MnVS$_4$ in P2/m by r²SCAN+rVV10 -> reflectance (λ = 450 nm) 37 %, reflectance (λ = 550 nm) 37 %, reflectance (λ = 633 nm) 37 %, reflectance (λ = 650 nm) 36 %
NbRhTe$_5$ in Cmcm by r²SCAN+rVV10 -> reflectance (λ = 450 nm) 43 %, reflectance (λ = 550 nm) 42 %, reflectance (λ = 633 nm) 42 %, reflectance (λ = 650 nm) 42 %
Sr$_2$Rh$_3$PtSb$_4$ in P$\bar{4}$m2 by r²SCAN -> reflectance (λ = 450 nm) 35 %, reflectance (λ = 550 nm) 46 %, reflectance (λ = 633 nm) 49 %, reflectance (λ = 650 nm) 51 %
Zr$_6$ZnN in P$\bar{1}$ by r²SCAN -> reflectance (λ = 450 nm) 54 %, reflectance (λ = 550 nm) 55 %, reflectance (λ = 633 nm) 56 %, reflectance (λ = 650 nm) 56 %
LaC in C2/m by r²SCAN+rVV10 -> reflectance (λ = 450 nm) 28 %, reflectance (λ = 550 nm) 43 %, reflectance (λ = 633 nm) 52 %, reflectance (λ = 650 nm) 52 %
IrPdCuGa in F$\bar{4}$3m by r²SCAN -> reflectance (λ = 450 nm) 54 %, reflectance (λ = 550 nm) 52 %, reflectance (λ = 633 nm) 55 %, reflectance (λ = 650 nm) 55 %
MgZrIrCu in F$\bar{4}$3m by r²SCAN -> reflectance (λ = 450 nm) 48 %, reflectance (λ = 550 nm) 39 %, reflectance (λ = 633 nm) 44 %, reflectance (λ = 650 nm) 45 %
EuGa$_4$ in I4/mmm by r²SCAN -> reflectance (λ = 450 nm) 61 %, reflectance (λ = 550 nm) 58 %, reflectance (λ = 633 nm) 57 %, reflectance (λ = 650 nm) 57 %
Mg2AuGa in P21/m by r²SCAN -> reflectance (λ = 450 nm) 65 %, reflectance (λ = 550 nm) 67 %, reflectance (λ = 633 nm) 65 %, reflectance (λ = 650 nm) 66 %
La2MgRh5B2 in P4/mbm by r²SCAN -> reflectance (λ = 450 nm) 44 %, reflectance (λ = 550 nm) 44 %, reflectance (λ = 633 nm) 46 %, reflectance (λ = 650 nm) 47 %
Y$_2$ZnAl$_3$ in P6$_3$/mmc by r²SCAN -> reflectance (λ = 450 nm) 52 %, reflectance (λ = 550 nm) 53 %, reflectance (λ = 633 nm) 55 %, reflectance (λ = 650 nm) 55 %
La6Ag3N2 in I4/mmm by r²SCAN -> reflectance (λ = 450 nm) 34 %, reflectance (λ = 550 nm) 45 %, reflectance (λ = 633 nm) 55 %, reflectance (λ = 650 nm) 57 %
PdAu$_2$Al$_2$ in Cmc2$_1$ by r²SCAN -> reflectance (λ = 450 nm) 57 %, reflectance (λ = 550 nm) 57 %, reflectance (λ = 633 nm) 57 %, reflectance (λ = 650 nm) 59 %
Sc$_3$CuAl$_3$Sn$_2$ in P$\bar{6}$2m by r²SCAN -> reflectance (λ = 450 nm) 48 %, reflectance (λ = 550 nm) 51 %, reflectance (λ = 633 nm) 56 %, reflectance (λ = 650 nm) 57 %
SrCuGa$_3$ in I4mm by r²SCAN -> reflectance (λ = 450 nm) 53 %, reflectance (λ = 550 nm) 57 %, reflectance (λ = 633 nm) 65 %, reflectance (λ = 650 nm) 66 %
Dy$_2$Zn$_{17}$ in R$\bar{3}$m by r²SCAN -> reflectance (λ = 450 nm) 66 %, reflectance (λ = 550 nm) 58 %, reflectance (λ = 633 nm) 59 %, reflectance (λ = 650 nm) 60 %